According to DFT (r2SCAN), interstitial Si (Si_i) in 4H-CSi (P63mc, No. 186) (4H polytype, charge -2, C1 symmetry, local vibrational mode: the 2nd highest of 4 found about its light atoms, mostly of atoms other than the defect's Si) (remark: further local modes may be missing; may lie within the host's longitudinal optical band) has a harmonic wavenumber of 968 cm-1 and a harmonic LVM frequency ω with ³⁰Si instead of ²⁸Si as the defect Si atom of 966 cm-1.